DD-PBE0 run on substitutional chlorine impurity (Cl_O) in an amorphous oxide of In and Ga in the atomic ratio 1:5, O site, first coordination shell in the undefected structure: 3 Ga at 1.87, 1.91, 1.92 Å (remark: a learned potential made the glass; not checked against measurements; one site in one model) finished: transition level (+1/-1) below Ec = -0.44 eV
r2SCAN+rVV10 run on O-deficient, Sr-doped monoclinic ZrO2 (P21/c), 3.12% of cation sites holding Sr and 1.56% of O sites empty for charge neutrality, in-plane cell vectors of the polar phase's (001) plane scaled by +1% biaxial strain, own orientation of lowest energy, one special quasi-random Zr31SrO63 cell finished: effective coordination number of strontium = 5.8, average bond distance of Sr to its bonded neighbors = 2.408 Å, effective coordination number of zirconium = 6.6, average bond distance of Zr to its bonded neighbors = 2.146 Å, effective coordination number of oxygen = 3.4, average bond distance of O to its bonded neighbors = 2.149 Å
HSE06 at r2SCAN's lattice run on beta-Si3N4, hydrogen interstitial adjacent to titanium incorporated on the silicon sublattice (H_i–Ti_Si), charge 0, Cs symmetry, local vibrational mode: the 2nd highest of 3, a bend or wag of H across its bond to N (remark: may lie within the host's longitudinal optical band) finished: vibrational frequency in the harmonic approximation = 1164 cm⁻¹
r2SCAN on r2SCAN+rVV10 geometries run on amorphous-phase Hf2Si2O5N2, reaction Hf-O + H2O → Hf-OH + H-O of one molecule with one Hf-O bond, one site chosen for a low TS energy: bond length 2.02 Å, Hf under attack bound to 3 O and 2 N, departing O bound to 3 Hf at 122° and 133° from the bond (remark: not checked against measurements; a learned potential made the glass; other bonds change too; the search is unsure in glasses with a metal) finished: encounter complex energy relative to the infinitely separated molecule and glass = -1.55 eV
DFT (PBEsol) run on 4H-SiC in P63mc, O migration by the vacancy mechanism, path: the lowest for long-range travel within one plane, on C's site, paired with a vacancy of C, charge +2 (remark: a rival form or path lies close; not checked against measurements) finished: migration volume ΔVm = ∂Em/∂P = 1.4 Å³, strain derivative of the migration barrier for biaxial strain in the (001) plane (tensile positive) = 243 meV/%, minimum strain derivative of the migration barrier over orientations, uniaxial stress along [100] (tensile strain positive) = 19 meV/%, maximum strain derivative of the migration barrier over orientations, uniaxial stress along [100] (tensile strain positive) = 216 meV/%
r2SCAN+rVV10 run on hydrogenated amorphous silicon-carbon alloy (a-SiC:H) with 42 at.% H (model composition Si40C44H60), reaction Si-C + H2O → Si-OH + H-C of one molecule with one Si-C bond, at one 1.9 Å bond picked for a low transition state, with the attacked Si bonded to 4 C, and the leaving C to 4 Si at angles of 86°, 121° and 122° to the bond, with the molecule beside it, before it reacts (remark: the glass is a bond-switching model) finished: d(Si–C) between the attacked and leaving atoms = 1.91 Å, internuclear distance r between the attacked silicon and the oxygen of the attacking molecule = 3.26 Å, distance between the attacking molecule's oxygen and the transferring hydrogen = 0.97 Å, distance of the transferred hydrogen atom from the leaving carbon atom = 2.09 Å
rev-vdW-DF2 run on reaction Rh(C2H4)2(acac)(g) + 8 N2O(g) → Rh(s) + 2 C2H4(g) + 5 CO2(g) + 7/2 H2(g) + 8 N2(g), acac: acetylacetonate (remark: this method missed its lab check, putting depositions too far uphill) finished: reaction energy (electronic) = -17.08 eV, reaction free energy at 200 °C with each gas at 1 bar = -24.55 eV, reaction free energy at 300 °C with each gas at 1 bar = -25.87 eV, reaction free energy at 400 °C with each gas at 1 bar = -27.21 eV
transition-state theory on r2SCAN+rVV10 run on Cu2O(100) with 5.6 bridging OH/nm² (model of native copper oxide), methoxo(methyl)bis(methylcyclopentadienyl)hafnium adsorbed, 1.43 nm² supercell (remark: not checked against measurements) finished: Arrhenius E_des for intact molecular desorption at 250 °C = 1.13 eV, log10 of the prefactor of molecular desorption in s⁻¹ at 250 °C = 19.6, log10 of the molecular desorption rate constant in s⁻¹ at 150 °C = 6.2, log10 of the molecular desorption rate constant in s⁻¹ at 250 °C = 8.7, log10 of the molecular desorption rate constant in s⁻¹ at 350 °C = 10.5, log10 of the molecular desorption rate constant in s⁻¹ at 450 °C = 11.7
r2SCAN-D4//ωB97X-D3(BJ) run on reactant complex of the gas-phase abstraction Cu(acac)2 + OH → Cu(CH3C(O)CHC(CH2)O)(acac) + H2O, triplet; acac: acetylacetonate (remark: not checked against measurements) finished: enthalpy relative to the separated reactants at 298 K = -65.4 kJ mol⁻¹
HSE06 on r2SCAN+rVV10 geometries run on polar o-HfO2 with 3.12% of the cations replaced by Ca and 1.56% of the O sites left vacant as compensation, (111) film, εxx = εyy = -2%, single SQS cell (Hf31CaO63), lowest unconstrained switching pathway found, 32 f.u. switched finished: calculated bandgap energy (at the transition state) = 5.39 eV
r2SCAN meta-GGA run on gallium zinc oxide (amorphous, 1 Ga per 1 Zn), Ga atom (bonded to 4 O; 2.12 Å from the defect) at an O vacancy holding two H (charge +2; as one H on metal and a hydroxyl; the missing O was bonded to 2 Ga and 1 Zn; nearest metals Ga at 1.7 Å, Ga at 2.1 Å, Zn at 2.2 Å, Zn at 3.3 Å and Zn at 3.5 Å) (remark: not checked against measurements; a learned potential made the glass; without the cell's charged background, about 0.2 eV higher per unit of positive charge; with the core hole its sign may differ) finished: initial-state ΔBE(Ga 1s) vs. the Ga mean in the defect-free film = -0.38 eV, Ga 1s binding energy shift in the initial-state approximation, relative to the same atom without the defect = -0.17 eV
ωB97X-D3(BJ) run on gaseous PbOCl, name: chlorooxolead finished: Pb Hirshfeld charge = 0.58 e, O Hirshfeld charge = -0.30 e, Cl Hirshfeld charge = -0.28 e, Hirshfeld Nα − Nβ for the Pb atom = 0.00, Hirshfeld Nα − Nβ for the O atom = 0.97, Hirshfeld Nα − Nβ for the Cl atom = 0.03
a mean-field microkinetic model on rev-vdW-DF2 (worse than guessing on published processes) run on thermal ALD of Mo3Si on Si-terminated Mo3Si(110) from MoH2Cp2, then SiH3N(CH3)2, doses: 10 Pa for 2 s then 100 Pa for 10 s, with 5 s purges (remark: this model missed its lab check; growth from the precursor alone may be false; the model has no sink for the precursor's carbon, so any that stays limits growth; no growth of Mo3Si, with solid SiC favoured; that may be false, as this functional puts deposition too far uphill) finished: net growth per cycle (GPC) of Mo at 100 °C = 0.00 atoms/nm², net growth per cycle (GPC) of Si at 100 °C = 0.00 atoms/nm²
LAK on r2SCAN geometries run on Ga2O3 with an amorphous structure, Ga atom (bonded to 4 O; to 5 O without the defect; 2.43 Å from the defect) at interstitial H (charge +1; as a hydroxyl; nearest metals Ga at 2.4 Å, Ga at 2.5 Å, Ga at 2.6 Å, Ga at 2.7 Å and Ga at 3.2 Å) (remark: such values missed their lab check; a learned potential made the glass) finished: C_Q(⁷¹Ga) = 12.5 MHz
transition-state theory on r2SCAN+rVV10 run on amorphous HfO2 surface with an OH density of 6.7 nm⁻², HfCl4 adsorbed on a full inhibitor layer of hexanethiol (bound by HexSH + OH* → C6H13S* + H2O; 4.2 per nm²), less one molecule per cell,, 1.19 nm² supercell (remark: not checked against measurements; one patch of a glass that a learned potential made; with estimated vibrations) finished: Arrhenius E_des for intact molecular desorption at 250 °C = 1.84 eV, log10 of the prefactor of molecular desorption in s⁻¹ at 250 °C = 17.8, log10 of the molecular desorption rate constant in s⁻¹ at 150 °C = -4.2, log10 of the molecular desorption rate constant in s⁻¹ at 250 °C = 0.0, log10 of the molecular desorption rate constant in s⁻¹ at 350 °C = 2.9
transition-state theory on r2SCAN+rVV10 run on Cu(111) (clean surface), H2 adsorbed on a full inhibitor layer of iodoethane (bound by EtI → C2H5* + I*; 2.7 per nm²), cell footprint 1.48 nm², gas pressure set to 10 Pa (remark: this method missed its lab check on layers' densities and losses) finished: log10 θeq of the intact molecule at 250 °C, neglecting reactions = -7.1